| Compound | System | Method | Quadrupole coupling eQVzz/h of ²⁷Al [MHz] | Net spin on the atom (in its Voronoi cell) [electrons] |
|---|---|---|---|---|
| AlN (aluminium nitride) | Ag_Al defect, charge 0, spin 1, about C1 symmetry, nucleus: Al with 4 N at 1.87 to 1.89 Å, 1.87 Å from the atom with the most spin, the lower in axial coupling's size of 2 such | DD-PBE0 on HSE06 geometries | -2.72 | -0.001 |